Calculated properties

MACE-MPA-0 (machine-learned potential) run on Fe6Co2MnNi [P4mm, no. 99] finished: formation energy = 0.02 eV per atom
SevenNet-l3i5 (machine-learned potential) run on Sr2LuRuO6 [P4/mmm, no. 123] (remark: not the ground state) finished: formation energy = -2.31 eV per atom
HSE06 run on Ir4Zn3Si [I4/mmm, no. 139] finished: formation energy = -0.49 eV per atom
PBEsol run on Y6GeTe3Se2 [C2/m] finished: formation energy = -1.55 eV per atom